Computed values

Calculations on CN* dissociation to C* and N* on Ru(0001) at a precoverage of 3.9 CN nm⁻² (surface cell area 1.02 nm²) with RPBE//rev-vdW-DF2 yield a forward activation barrier from the adsorbed reactant of 1.66 eV, a reverse barrier referenced to the products adsorbed separately of 1.96 eV and a TS energy shift, covered minus clean surface, gas-referenced of 0.74 eV.
With optB88-vdW//rev-vdW-DF2, we obtain for the reaction Mo((CH3)3CN)2(N(CH3)2)2* → Mo((CH3)3CN)2(N(CH3)2)* + N(CH3)2* on Mo(110) precovered with 24.0 B per nm² (surface cell area 1.75 nm²) (remark: the same calculation in rev-vdW-DF2 missed its lab check on clean surfaces' barriers; the search may have missed a lower arrangement of the layer) a forward activation barrier from the adsorbed reactant of 0.40 eV and an E_TS relative to the gas-phase reactant of -3.70 eV.